According to GGA-PBE, IrPtSi₂(100) [Pmn2₁] (5.3 Å thick film) (remark: doubtful: it includes the strain energy of another functional's geometry) has a γ_surf of 1.95 J m⁻². According to PBE+D3(BJ), a phosphorus-for-tellurium substitution (site 2 of 4) in a sheet of BiSbSeTe₂ (substituted fraction x = 1/8) (remark: doubtful) has a net spin magnetic moment per cell of 0.907 Bohr magnetons. At the MACE-MPA-0 (machine-learned potential) level, a neutral O interstitial in Cu [Fm-3m] (27-atom cell, from the pure elements) shows a defect formation energy of 0.03 eV. At the GGA-PBE level, AlBN₂(112̄0) [P3m1] (8.6 Å thick film) shows a CBM depth below vacuum of 2.40 eV. According to GGA-PBE, a neutral lithium interstitial defect in wurtzite MgTe (36-atom simulation cell, Te-rich chemical potentials) (remark: doubtful) has a defect formation energy of 0.78 eV. At the LDA level, a sheet of 1T-PtSe2 [P-3m1] (1 layer) shows an ionisation energy of 5.89 eV. At the GGA-PBEsol level, GeMg₂Se₃(112̄0) [P3̄m1] (7.9 Å thick film) shows a CBM depth below vacuum of 3.59 eV. According to r²SCAN, a neutral vacancy on the oxygen sublattice (site 5 of 6) in Ba₂SrTi₃O₉ [Pmm2] (30-atom simulation cell) (remark: doubtful: the moment doesn't fit the electron count, so bands are partly filled on this k-mesh) has a net spin magnetic moment per cell of 1.757 Bohr magnetons and a maximum site-projected spin moment of 0.228 Bohr magnetons. According to rSCAN, gamma-MoC has an average DOS within approximately ±0.2 eV of the Fermi level of 0.202 states/eV per atom and an average v_F of 5.716 10⁵ m/s. According to r²SCAN, the (10-10) surface of HfZr2N3 [P-3m1] (11.2 Å film) (remark: doubtful: it includes the strain energy of another functional's geometry) has a γ_surf of 2.50 J m⁻². At the r²SCAN level, the (010) surface of Rb2Pd3Se4 [Fddd] (8.3 Å film) shows a γ_surf of 0.79 J m⁻². At the RPBE level, Sc₂InN₃(101̄0) [P3̄m1] (8.4 Å thick film) (remark: doubtful: it includes the strain energy of another functional's geometry) shows a γ_surf of 2.62 J m⁻². According to LAK, a gallium-for-indium substitution in Ni₄Al₃In [Im3̄m] (substituted fraction x = 1/4) has an average DOS within approximately ±0.4 eV of the Fermi level of 0.468 states/eV per atom. According to PBE+D3(BJ), TaNbWSe₆ [Cm] has an E_f of -0.75 eV/atom. According to GGA-PBE, L12 MnNi₃(111) [Pm3̄m] (6.2 Å thick film) has a γ_surf of 2.01 J m⁻². According to EAM (force field), TaW₃Mo₂ [Amm2] has a volume of 16.1 Å³/atom. According to r²SCAN, AlAs(110) (18.2 Å thick film) has a CBM depth below vacuum of 4.32 eV. Experiment gives AlAs (F-43m) an electron affinity of 3.5 eV (approximate value). According to HSE06@PBE, a neutral vacancy on the oxygen sublattice (5-fold site) in Li₂CdSiO₄ [C2/m] (-2.4% biaxial epitaxial strain on (001) (ordered-phase indexing), 24-atom simulation cell) has a calculated maximum gap around the Fermi energy of 2.047 eV and a calculated energy gap between occupied and unoccupied states of 2.047 eV. At the optB88-vdW level, a germanium-for-aluminum substitution (next to 1 Co) in CoAg₃Al₆ [P3m1] (substituted fraction x = 1/18) (remark: doubtful: it includes the strain energy of another functional's geometry) shows a substitutional energy of 0.95 eV. According to PET-OMAD-S (machine-learned potential), Mo₃InTe₃(0001) [P6₃/m] (6.9 Å thick film) has a γ_surf of 0.90 J m⁻². According to HSE06@PBE, wurtzite ZnS(112̄0) [P6₃mc] (7.6 Å thick film) has a calculated electronic band gap of 3.93 eV. When bulk ZnS (2H, P63mc) is measured, the band gap is 3.91 eV (2 K, gap at Gamma). According to MS2, a freestanding sheet of Cr₂Cl₃Br₃ has a calculated electronic band gap of 2.80 eV. At the r2SCAN+D3(BJ) level, AlGaN₂(100) [P4̄m2] (7.9 Å thick film) shows an ionisation energy of 5.71 eV. According to CHGNet 0.3.0+D3(BJ) (machine-learned potential), 1T-HfSe₂ [P3̄m1] has a volume of 23.9 Å³/atom. At the LDA level, a freestanding sheet of B₂O₃ [R3̄c] (layer number N = 1) shows a m_e* of 0.61 mₑ. According to rVV10, YVS₆ [Pm] has an average DOS within approximately ±0.2 eV of the Fermi level of 0.312 states/eV per atom. At the PET-OMat-S (machine-learned potential) level, Ti₄CrFe₂Ni [R3m] shows an E_f of -0.30 eV/atom. At the PBE+D3 level, zincblende AlP(110) (5.8 Å thick film) shows a CBM depth below vacuum of 5.15 eV. According to GGA-PBE, IrPd₂NiGe₂ [P4̄m2] has an average DOS within approximately ±0.2 eV of the Fermi level of 0.384 states/eV per atom. At the HSE06@PBE level, a neutral oxygen interstitial defect in SiGe₅N₈ [I4̄] (28-atom simulation cell) shows a calculated maximum gap around the Fermi energy of 3.484 eV and a calculated energy gap between occupied and unoccupied states of 3.484 eV. At the GFN1-xTB (tight binding) level, W₃ReS₈ [Pmm2] (remark: doubtful: it relaxed to a cell whose proportions differ from the given one's by over 8%) shows an average DOS within approximately ±0.4 eV of the Fermi level of 0.207 states/eV per atom. At the LDA level, NbS2 [P63mc] shows an average DOS within approximately ±0.2 eV of the Fermi level of 0.558 states/eV per atom.